BaCaNi4Si2 (P-6m2) by r²SCAN -> bulk elastic modulus 85 GPa
Ag4GeP10 (R3m) by r²SCAN -> bulk elastic modulus 69 GPa
Sr2InBi5 (I4/mmm) by r2SCAN+rVV10 -> bulk elastic modulus 45 GPa
CoRhZnGe (F-43m) by r²SCAN -> bulk elastic modulus 185 GPa
Ca2Pt3ZnGa4 (P-4m2) by r²SCAN -> bulk elastic modulus 101 GPa
NaSr3IrO6 (R-3c) by r²SCAN -> bulk elastic modulus 105 GPa
Ti2W3 (R-3m) by r²SCAN -> bulk elastic modulus 223 GPa
YScRuSi2 (I-4m2) by r²SCAN -> bulk elastic modulus 126 GPa
Y2Rh3Sb (P6_3/mmc) by r²SCAN -> bulk elastic modulus 143 GPa
ScW2Al4 (I4/mmm) by r²SCAN -> bulk elastic modulus 157 GPa
SrCaZnSi3 (Fmmm) by r²SCAN -> bulk elastic modulus 65 GPa
Mn3Ga4 (C2/m) by r²SCAN -> bulk elastic modulus 78 GPa